Computed values

compound & symmetry & theory & density of electronic states g(E) within roughly 0.4 eV on either side of the Fermi level [states/eV per atom] \\
\hline
TaVMo & Imma & BLYP & 0.647 \\